Calculated properties

| compound | space group | case | method | remark | result |
|---|---|---|---|---|---|
| Ag4ZrTe4 | P2/m | - | HSE06 | - | calculated minimum vertical gap between the valence and conduction bands 0.31 eV; calculated Eg (with SOC) 0.00 eV |
| InGa2As3 | Cc | interstitial H | r²SCAN | - | volume change on inserting one H atom 19.8 Å3; ΔM_tot of the cell on adding one H atom 0.00 μB |
| Er₂FeGa₈ | P4/mmm | (001) facet | RPBE | on the ErGa side of (001), next to Er and Ga | RPBE energy of N₂ fragments coadsorbed on neighboring sites -0.74 eV |
| CeCuGeH | P-3m1 | (01-12) surface | r²SCAN | on (01−12), next to Ce and Ge | E_ads(dissociated H₂, adjacent fragments, r2SCAN) -0.67 eV |
| Ba2CaWO6 | I4/m | - | r²SCAN | - | ρ_calc 6.66 g/cm3; decomposition energy (negative if stable) -69 meV atom⁻¹; cohesive energy (E_coh) 6.19 eV atom⁻¹ |
| delafossite LaCuO₂ | R3̄m | - | HSE06 | - | calculated minimum vertical gap between the valence and conduction bands 3.94 eV; calculated Eg (with SOC) 3.85 eV |
| Ba2W2N5 | C2/m | (11-1) surface | r²SCAN | perhaps lowered by a distortion | surface energy σ 0.75 J/m2 |
| La₃CuSn₂ | Pnma | (101) facet | PBEsol | - | workfunction 2.57 eV |
| NaInS2 | I-42d | - | DD-r²SCANH with spin-orbit coupling | - | bandgap difference (lowest direct − fundamental, DD-r2SCANH) 0.00 eV |
| Ag₂In₂Te₃S | C2 | (201̄) facet | r²SCAN+rVV10 | - | surface energy σ 0.44 J/m2 |
| MgCu4In | F-43m | - | r²SCAN | - | B0 114 GPa |
| MnFe₄Ga | P3m1 | (112̄0) facet | r²SCAN | - | workfunction 4.46 eV |
| LiPdCd3 | Cmcm | (001) surface | r²SCAN | - | surface energy σ 0.84 J/m2 |
| Sr₂Sn₃O₈ | P6₃mc | - | DD-r²SCANH with spin-orbit coupling | - | bandgap difference (lowest direct − fundamental, DD-r2SCANH) 0.12 eV |
| NbWB | Cmcm | (150) facet | r²SCAN | - | surface energy σ 3.44 J/m2 |
| Mg₆TiO₈ | Fm3̄m | - | HSE06 | - | calculated minimum vertical gap between the valence and conduction bands 5.51 eV |